Computed values

At the DFT-r2SCAN level, an As_Si-C_i pair in silicon (C1-symmetric defect with net charge +1) shows a mean C–Si distance over 2 neighbors of the defect C atom in a 64-site cell with one k-point of 1.759 Å and a total spin moment m_spin of 0 Bohr magnetons.